DFT results

r²SCAN gives the (021) surface of Ba3Ir in Pnma (remark: perhaps lowered by a distortion) a surface energy γ of 0.27 J m⁻².
r2SCAN+rVV10 gives a (110)-oriented Si1 Te4 Y5 surface in I4/m a surface energy γ of 0.76 J m⁻².
r2SCAN+rVV10 gives a (111)-oriented Ag1 Br6 Cs2 Nd1 surface in Fm-3m a surface energy γ of 0.24 J m⁻².
r²SCAN predicts that a (10-12)-oriented Be3 Pd2 Rh1 surface in P-3m1 has a surface energy γ of 2.21 J m⁻².
r2SCAN+rVV10 predicts that the (112) surface of Cu2BeSnS4 in I-4 (remark: may be polar) has a surface energy γ of 0.70 J m⁻².
r²SCAN predicts that the (110) surface of SrLaFeO4 in I4mm has a surface energy γ of 1.05 J m⁻².
r²SCAN gives the (103) surface of CuCd2AlS4 in I-4 a surface energy γ of 0.63 J m⁻².
r2SCAN+rVV10 gives the (10-17) surface of TlSn4Se8 in R-3m a surface energy γ of 0.29 J m⁻².